Computed values

Within DFT-HSE06, orthorhombic indium molybdate is found to have a net magnetic moment μ of 0.0 Bohr magnetons per atom. Within OFR2, NiIrSi (Pnma) is found to have a net magnetic moment μ of 0.0 Bohr magnetons per atom. LiTi3Rh4 (R-3m) was studied in DFT-r2SCAN, where its net magnetic moment μ equals 0.0 Bohr magnetons per atom. Within DFT-r2SCAN, NaY(SeO4)2 (I-4) is found to have a net magnetic moment μ of 0.0 Bohr magnetons per atom. Within r2SCAN+rVV10, Mg2RhZn3 (R-3m) is found to have a net magnetic moment μ of 0.0 Bohr magnetons per atom. Zn2BeSe3 (I-4m2) was studied in r2SCAN+rVV10, where its net magnetic moment μ equals 0.0 Bohr magnetons per atom. Within DFT-r2SCAN, cubic Laves phase SrIr2 is found to have a net magnetic moment μ of 0.2 Bohr magnetons per atom. Li24Nb7MoO32 (Cm) was studied in DFT-r2SCAN (remark: the magnetic order is undecided), where its net magnetic moment μ equals 0.0 Bohr magnetons per atom. Within DFT-HSE06, antifluorite beryllium carbide is found to have a net magnetic moment μ of 0.0 Bohr magnetons per atom. Ag2SeCl6 (R-3) was studied in r2SCAN+D4, where its net magnetic moment μ equals 0.0 Bohr magnetons per atom. Within DFT (LDA), copper germanium telluride (Cu2GeTe3) (Imm2) is found to have a net magnetic moment μ of 0.0 Bohr magnetons per atom. Mg2Au5 (C2/c) was studied in DFT-r2SCAN, where its net magnetic moment μ equals 0.0 Bohr magnetons per atom.